DFT results

monoclinic NbW₂CN₂ [Cm] | SevenNet-0 (machine-learned potential) | volume: 11 Å^3/atom